Within r2SCAN+U, inverse spinel cobalt gallate (space group Imma) is found to have a magnetic moment per atom of 0.00 μB/atom.

Li2Ca(CO3)2 (space group R-3) was studied in DFT-HSE06, where its calculated min. direct gap equals 7.09 eV and its calculated electronic band gap Eg with SOC included equals 6.51 eV.